formula & space group & case & method & dissolution energy of technetium [eV] & ΔH_sol(Tc) at saturation [eV] & ΔV_rel(Tc) [Å³] \\
\hline
Ti₂GeSi & P2₁/m & dilute solid solution of technetium & r²SCAN & 0.13 & 1.23 & -2.9 \\